Calculated properties

Within DFT (r2SCAN), U3N5 (R-3m) is found to have a largest atomic moment of 1.06 μB, a magnetisation of 0.33 T, a size of the spin polarisation at Fermi level of 100 % and a lead of parallel spins over the best other order of 63 meV per magnetic atom.